Calculated properties

With harmonic transition-state theory on RPBE//rev-vdW-DF2, we obtain for TiCl4(ads) → TiCl3(ads) + Cl(ads) on Al-terminated γ-TiAl(110) (remark: may include the slab's own magnetism) a common logarithm of the rate constant of the back reaction in s⁻¹ per site, at 300 °C and unit coverages of 11.0. Calculations on the gas-phase reaction Al(N(CH3)2)2(MeCp) → AlH(N(CH3)2)(MeCp) + CH3NCH2 with CCSD(T)//PBE0-D3(BJ) (remark: the same calculation in ωB97M-V missed its lab check on main-group barriers) yield a single-step activation enthalpy at 298 K of 178.6 kJ/mol. Calculations on C diffusion along the Σ5 (001) twist grain boundary in fcc Rh with RPBE (remark: the same calculation in r2SCAN missed its lab check; may depend on the cell's width) yield a carbon interstitial migration energy in the [-130] direction of 0.95 eV. With DFT-r2SCAN, we obtain for wurtzite GaN alloyed with Be and Si at 8.33% and 8.33% of the cation sites, respectively (stress-free, one quasi-random Ga40Be4Si4N48 cell) (remark: not checked against measurements) a piezoelectrically stiffened longitudinal sound velocity along the c axis of 8.36 km s⁻¹. With r2SCAN+rVV10, we obtain for a free-standing (111) film of 5 cation layers cut from polar orthorhombic (Pca21) ZrO2 (polar axis c, with 1 × (F⁻ added on the positive face and H⁺ added on the negative face) per 46 Å² cell) (remark: not checked against measurements) a ⟨q_Bader⟩ of cations in cation layer 1 (numbered from the surface that P points to) of 2.67 e, a ⟨q_Bader⟩ of cations in cation layer 2 (numbered from the surface that P points to) of 2.68 e, a ⟨q_Bader⟩ of cations in cation layer 3 (numbered from the surface that P points to) of 2.68 e, a ⟨q_Bader⟩ of cations in cation layer 4 (numbered from the surface that P points to) of 2.68 e and a ⟨q_Bader⟩ of cations in cation layer 5 (numbered from the surface that P points to) of 2.66 e. With DFT-r2SCAN, we obtain for the Σ3 (112) symmetric tilt grain boundary about the [1-10] axis in CsCl-type NiAl, with Ta substituting for Ni (1.24 solute atoms per nm²) (remark: not checked against measurements) an E_seg at the most stable site vs. the same site type in bulk NiAl (negative if bound) of -0.95 eV. With r2SCAN+rVV10, we obtain for a free-standing (101) film of 5 cation layers cut from tetragonal (P42/nmc) Hf0.5Zr0.5O2 (indexed on a 3.6 × 3.6 × 5.2 Å cell, Hf and Zr in alternate planes, with 1 × (O added as a peroxide) on each face per 45 Å² cell) (remark: not checked against measurements) an avg. bond length (cation layer no. 1 from the surface, top/bottom avg.) of 2.141 angstrom, an avg. bond length (cation layer no. 2 from the surface, top/bottom avg.) of 2.158 angstrom and an avg. bond length (cation layer no. 3 from the surface, top/bottom avg.) of 2.158 angstrom. Calculations on an adlayer of hfac on Ru(0001) (1.59 nm² cell, hfac: hexafluoroacetylacetonate) with optB88-vdW//rev-vdW-DF2 (remark: not checked against measurements) yield a ΔE_f per adsorbate at θ = 0.6 nm⁻² (ref. H2O(g), CH4(g), HF(g), H2(g)) of 7.38 eV, a ΔE_f per adsorbate at θ = 1.3 nm⁻² (ref. H2O(g), CH4(g), HF(g), H2(g)) of 7.36 eV, a ΔE_f per adsorbate at θ = 1.9 nm⁻² (ref. H2O(g), CH4(g), HF(g), H2(g)) of 7.38 eV, a ΔE_f per adsorbate at θ = 2.5 nm⁻² (ref. H2O(g), CH4(g), HF(g), H2(g)) of 7.77 eV and a ΔE_f per adsorbate at θ = 3.1 nm⁻² (ref. H2O(g), CH4(g), HF(g), H2(g)) of 8.18 eV. With DFT-r2SCAN, we obtain for In2O3 (cubic, Ia-3) with 6.25% Ge occupancy of the In sublattice (1.9×10²¹ cm⁻³) (periodic array of neutral dopants, site beside 6 O, at the undoped r2SCAN lattice, a competing form, moved to the site beside 6 O, site symmetry 2) (remark: not checked against measurements) an energy relative to the preferred form with site symmetry -3 of 0.23 eV, an average Ge nearest-neighbor distance of 1.988 angstrom, a d_min(Ge–NN) of 1.912 angstrom, a largest distance from Ge to a nearest neighbor of 2.105 angstrom and a displacement of the Ge atom from its ideal lattice site of 0.03 angstrom. Calculations on monoclinic HfO2, space group P21/c, with La on 6.25% and Ta on 6.25% of cation sites (stress-free, one quasi-random Hf28La2Ta2O64 cell) with r2SCAN+rVV10 yield a ρ of 9.917 g cm⁻³ and an effective polar phonon wavenumber of 329 1/cm. With PBEsol ΔSCF on r2SCAN+rVV10 geometries, we obtain for a surface N atom (bonded to 2 H and Al, and to Al of the adsorbate; donating 2 H bonds to N; level with the adsorbate-free surface's top heavy atom) beside the adsorbed product of the step N-AlMe(OiPr)* + NH3 → N-Al(NH2)(OiPr)* + CH4 (earlier: AlMe2(OiPr) monomer binds at N-H and loses Me as CH4) on AlN(10-10), with one NH2 on each top Al and one H on each top N (coverage 1.08 per nm²) (remark: its lab check passed, but had no case like this; the product may have lower forms) a BE(N 1s) relative to E_vac of the surface prior to adsorption (single-line experimental calibration) of 402.64 eV and a nitrogen 1s core-electron binding energy shift (ΔCEBE) from the same level in the substrate of 1.70 eV. With PBE0-D3(BJ)//ωB97X-D3(BJ), we obtain for the gas-phase dissociative ionization e⁻ + WOCl4(OMe2) → WOCl3(OMe2)⁺ + Cl + 2 e⁻ (remark: not checked against measurements) a thermochemical reaction threshold ΔE(0 K) of 10.19 eV. With HSE06 + transition-state theory with r2SCAN prefactors, we obtain for V_O defect in amorphous In-Ga-Zn oxide, In/Ga/Zn = 1/3/6 (154-atom sample no. 6) (remark: a learned potential made the glass; not checked against measurements; corrected for the glass's own relaxation) a log₁₀(D / cm² s⁻¹) at 100 °C for E_F = E_CBM, including trapping at q = 0 of -21.7, a log₁₀(D / cm² s⁻¹) at 200 °C for E_F = E_CBM, including trapping at q = 0 of -17.8, a log₁₀(D / cm² s⁻¹) at 300 °C for E_F = E_CBM, including trapping at q = 0 of -15.3 and a log₁₀(D / cm² s⁻¹) at 400 °C for E_F = E_CBM, including trapping at q = 0 of -13.5. With r2SCAN+rVV10, we obtain for a Hf atom (in C2H7HfO3; bonded to 3 O, and to 2 O of the surface) of the adsorbed product of the step O-Hf(OMe)3* + H2O → O-Hf(OH)(OMe)2* + MeOH (earlier: Hf(OMe)4 monomer binds at O-H and loses OMe as MeOH) on low-cristobalite SiO2 (101) facet terminated by single silanols at 4.9/nm² (coverage 0.61 per nm²) (remark: the product may have lower forms) a min. Hf-O bond distance of 1.90 angstrom, a d_max(Hf–O) of 2.04 angstrom, a shortest adsorbate–surface Hf–O distance of 1.95 angstrom, a maximum Hf–O bond distance to the substrate of 2.35 angstrom and a height above the topmost non-hydrogen atom of the adsorbate-free surface of 1.2 angstrom. Calculations on the reaction [C7H7N]H* + Hf(NMe2)4 → [C7H7N]Hf(NMe2)3* + HNMe2 (Hf(NMe2)4 = tetrakis(dimethylamido)hafnium) at a full inhibitor layer of p-toluidine (bound by toluidine → C7H8N* + ½ H2; 2.0 per nm²) on bare W(110) (1.48 nm² cell, gas at 10 Pa) with transition-state theory on optB88-vdW//r2SCAN+rVV10 (remark: not checked against measurements; with estimated vibrations) yield an Arrhenius activation energy for reaction from the adsorbed state (250 °C) of 0.53 eV, a log10(k/s⁻¹) from the adsorbed state at 250 °C of 3.4, a log10 k_r (reverse reaction, k_r in s⁻¹) at 250 °C of 7.9 and a log10 of the reactive uptake coefficient at 250 °C of -6.0. Calculations on substitutional Fe on the Si site (Fe(Si)) in 4H-CSi (4H polytype, charge -1, spin 5/2, on the hexagonal site of Si, about C3v symmetry, nucleus: C with 4 Si at 1.88 to 1.89 Å, 4.76 Å from the atom with the most spin, mean of 3 alike) with DD-PBE0 on HSE06 geometries yield a carbon-13 contact hyperfine coupling of 2.12 MHz, a ¹³C anisotropic hyperfine parameter b (A∥ = a + 2b) of 0.45 MHz and a N↑ − N↓ in the atom's Voronoi cell of 0.015 electrons. With DFT (LDA), we obtain for few-layer WS2 (4 layers, stacking order AbA CaC AbA BaB) (sites lettered from the bottom, anions in capitals) (remark: not checked against measurements; the LDA lacks long-range dispersion) an interlayer E_bind (per interface) of 12.29 meV Å⁻². With transition-state theory on r2SCAN+rVV10, we obtain for the reaction Si-Si + NH3 → Si-NH2 + H-Si of one molecule with one Si-Si bond in a-SiO_x with x = 1.5 (simulation cell: Si44O66) (at one 2.29 Å bond picked as typical, with the attacked Si bonded to 2 O and 2 Si, and the leaving Si to 1 O and 3 Si at angles of 101°, 104° and 110° to the bond) (remark: not checked against measurements; the glass is a bond-switching model; other bonds change too; may be several orders of magnitude too high; no tunnelling or back reaction) a log10 of the first-order rate constant in s⁻¹ at 25 °C for a molecule adjacent to the bond of -42.8 and a log₁₀ k_eff (effective rate per bond in s⁻¹, equilibrium with 1 bar gas, 25 °C) of -42.8. Calculations on the gas-phase dissociative electron attachment e⁻ + HfCp(OH)2 → Hf(OH)2 + Cp⁻ with ωB97M-V//ωB97X-D3(BJ) (remark: not checked against measurements) yield a thermochemical reaction threshold ΔE(0 K) of 2.36 eV. Calculations on the gas-phase dissociation Fe(acac)2 → Fe(acac) + acac (acac: acetylacetonato) with PBE0-D3(BJ)//ωB97X-D3(BJ) (remark: not checked against measurements; a ground state's spin is unsure) yield a ΔE_diss(0 K) of 4.79 eV. With DFT (LDA), we obtain for monolayer GeS in the SnS structure (at +4% biaxial strain, relaxed from a polar start) (remark: not checked against measurements) a valence band edge referenced to the upper vacuum level of -5.282 eV and a conduction band edge E_c relative to the vacuum level on the upper side of -3.711 eV. Calculations on Th impurity at the Σ7 (321)[-111] symmetric tilt grain boundary of face-centered cubic Ir (one solute atom per 0.83 nm²) with RPBE (remark: only its sign in r2SCAN was checked against measurements) yield a Rice-Wang change in cleavage work per impurity atom (negative when embrittling), impurity left in place on cleavage of -2.26 eV. With DFT-r2SCAN, we obtain for an In atom (bonded to 4 O; to 5 O without the defect; 2.73 Å from the defect) at an O vacancy holding one H (charge +1; as H on metal; the missing O was bonded to 3 In and 1 Zn; nearest metals In at 2.1 Å, In at 2.3 Å, Zn at 2.4 Å, In at 2.7 Å and Zn at 3.1 Å) in amorphous In-Ga-Zn oxide (In:Ga:Zn = 4:2:3) (remark: such values missed their lab check, which had only other elements; a learned potential made the glass; the sign means little, as η is near 1) a nuclear quadrupole interaction constant C_Q(¹¹⁵In) of -89 MHz and an EFG asymmetry parameter η of 1. Calculations on Pt(MeCp)Me3 adsorbed on TiN(111), with a full layer of O in the places of the next N (coverage 1.08 per nm², intact) with vdW-DF2 (remark: an idealized termination; a bond of the surface opens) yield a shortest bond length between an Pt atom of the adsorbate and an Ti atom of the surface of 2.89 angstrom. With HSE06 on r2SCAN geometries, we obtain for Al-substituted ZnO (P63mc, Zn-site dopant fraction 6.25%, dopant concentration 2.6×10²¹ cm⁻³) (periodic array of neutral dopants, at the undoped r2SCAN lattice, no spin-orbit coupling) (remark: not checked against measurements) a number of free electrons per dopant atom of 1 and a computed intrinsic band gap of the host material of 2.514 eV. Calculations on a Cl atom (bonded to Si, and to Al of the surface) of intact adsorbed SiMe3Cl on a-Al2O3 (7.2 F/nm²) (coverage 0.90 per nm²) with r2SCAN+rVV10 (remark: one small patch, and a learned potential made the glass; the surface is metastable, as it has a lower form) yield a chlorine–silicon bond length of 2.18 angstrom, a distance from adsorbate Cl to the bonded surface Al atom of 2.46 angstrom and a height above the topmost non-hydrogen atom of the adsorbate-free surface of 0.6 angstrom. Calculations on a CuInP2S6-type monolayer of CuInP2S6 (at -4% biaxial strain, uniform polarization reversal at fixed lattice) with DFT-r2SCAN (remark: not checked against measurements) yield a switching barrier of 148.00 meV per 10-atom cell. Calculations on gaseous Ru(C2H4)(CO) (name: carbonyl(ethylene)ruthenium) with binary-encounter-Bethe (BEB) theory on Hartree-Fock orbitals with an ωB97M-V threshold (remark: not checked against measurements; Hartree-Fock's electronic state may differ from DFT's; a ground state's spin is unsure) yield a maximum total electron-impact ionization cross section of 14.9 Å² and an electron kinetic energy at the ionisation cross-section peak (E_peak) of 76 eV. Calculations on boron vacancies in zinc-blende BP [F-43m] (charge -3, no free-carrier scattering) with r2SCAN + T-matrix and Boltzmann transport (remark: this method missed its lab check on dopants that give free carriers; a lower structure may have been missed; this charge state may not be the stable one) yield a k_L (300 K, defect conc. 1e17 cm⁻³) of 470 W m-1 K-1, a κ_lat(300 K) at a defect concentration of 1×10¹⁸ cm⁻³ of 451 W m-1 K-1, a lattice thermal conductivity at room temperature for a defect concentration of 1 × 10¹⁹ cm⁻³ of 347 W m-1 K-1, a κ_ph (T = 300 K, N_def = 1 × 10²⁰ cm⁻³) of 165 W m-1 K-1 and a 300 K lattice thermal conductivity at a defect density of 1E21 cm-3 of 56.5 W m-1 K-1. With DFT-r2SCAN, we obtain for substitutional Pt on the Si site (Pt(Si)) in beta-N4Si3 (net spin 0 μB at charge 0 and 1 μB at charge -1) (remark: a lower electronic state was found; such values missed their lab check) a full width at half maximum of the emission band at 0 K for electron capture at charge 0 of 0.43 eV and a 0 K emission peak width (FWHM) for capture of a VBM hole by the -1 charge state of 0.43 eV. With HSE06 (relaxed in HSE06), we obtain for a peroxo species hosting self-trapped holes (charge state +2) in the amorphous phase of InGaZnO4 (on atoms within a few Å of an O site at the top of the valence band, originally bonded to Zn at 1.97 Å, Ga at 1.99 Å, In at 2.13 Å, Zn at 2.16 Å) (remark: a learned potential made the glass; not checked against measurements, and a related check on crystals missed; one site in one model) an effective U of the defect of -0.93 eV. Calculations on the gas-phase dissociative electron attachment e⁻ + AlMe2(Me-amd) → AlMe2⁻ + Me-amd (Me-amd: N,N'-dimethylacetamidinato) with PBE0-D3(BJ)//ωB97X-D3(BJ) (remark: not checked against measurements) yield a thermochemical reaction threshold ΔE(0 K) of 4.18 eV.